hybrid DFT (HSE06) predicts that sodium iodide (F$\bar{4}$3m) has a calculated electronic band gap of 4.86 eV. When NaI (phase not stated) is measured, the band gap is 5.9 eV (Tl-activated phosphor host).

HSE06+D3 gives Al2S3 (Cc) a calculated electronic band gap of 3.88 eV. As measured, Al2S3 (α, P61) has a band gap of 4.1 eV (300 K).